LiNbO3-type ZnTiO3 (R3c), Sn substituting for Ti, 1 in 8 by DFT (PBEsol) → ΔE_sub 4.34 eV
intermetallic HfPd2Ag (P4/mmm), Ta replacing Hf, 1 in every 8 substituted by PET-OMAD-S (machine-learned potential) → ΔE_sub 1.45 eV
cesium cadmium sulfide (Cs2CdS2) (Ibam), Zn replacing Cd, 1 in every 6 substituted by vdW-DF3-opt2 (remark: doubtful: it includes the strain energy of another functional's geometry) → ΔE_sub -0.30 eV
barium lanthanum tantalum oxide (Ba2LaTaO6) (R-3), Na replacing Ta, 1 in every 4 substituted by r²SCAN+rVV10 (remark: doubtful: it includes the strain energy of another functional's geometry) → ΔE_sub 14.03 eV